With DFT (r2SCAN), we obtain for a Ga atom (bonded to 4 O; 3.61 Å from the defect) at an O vacancy holding one H (charge -1; as H on metal; the missing O was bonded to 3 Ga; nearest metals Ga at 1.8 Å, Ga at 1.9 Å, Ga at 2.4 Å, Ga at 3.3 Å and Ga at 3.6 Å) in amorphous Ga<sub>2</sub>O<sub>3</sub> (a-Ga<sub>2</sub>O<sub>3</sub>) (remark: such values missed their lab check; a learned potential made the glass; metals trap two of the electrons, and in HSE06 such forms are almost never as stable as charge +1) a ⁷¹Ga C_Q of -21.5 MHz and an EFG asymmetry parameter η of 0.87.